At the PBEsol level, an ordered InP0.5Sb0.5(11-20) slab [P3m1, No. 156] (6.6 Å thin film) shows an electron affinity of 4.40 eV.